Crystal, Space group, System, Functional, Surface energy [J/m²]
tetragonal AgCuZnGeTe4, No. 82, (121) surface plane, r²SCAN+rVV10, 0.48